{"compound": "Σ7 (0001) twist grain boundary in hcp Ru", "method": "r²SCAN", "remark": "this method missed its lab check", "grain boundary energy [J/m²]": 1.159, "areal excess volume [angstrom]": 0.14}
{"compound": "Σ97 (5 5 12)[1-10] symmetric tilt grain boundary in bcc Mo", "method": "r²SCAN", "remark": "this method missed its lab check", "grain boundary energy [J/m²]": 1.678, "volume expansion per unit grain boundary area [angstrom]": 0.22}
{"compound": "(114)[1-10] Σ9 symmetric tilt grain boundary in fcc iridium", "method": "PBEsol", "remark": "the same calculation in r2SCAN missed its lab check; a lower structure may exist", "grain boundary energy [J/m²]": 1.736}